With DFT-PBE, we obtain for a (110)-oriented surface of monoclinic Nb6C5 (slab thickness = 4.5 Å) (remark: doubtful: it includes the strain energy of another functional's geometry) a surface formation energy of 2.8 J/m2. Calculations on the (001) surface of Ta2NbC3 (space group Immm) (9.4 Å film) with DFT (LDA) (remark: doubtful: it includes the strain energy of another functional's geometry) yield a surface formation energy of 4.0 J/m2. With DFT-r2SCAN, we obtain for the (110) surface of Nb5CN4 (space group I4/m) (19.7 Å film) (remark: doubtful: it includes the strain energy of another functional's geometry) a surface formation energy of 1.6 J/m2. Calculations on a (100)-oriented surface of ordered Ge0.5Si0.5O2 (space group Cmmm) (slab thickness = 12.3 Å) with r2SCAN+D3(BJ)-ATM yield a surface formation energy of 1.5 J/m2.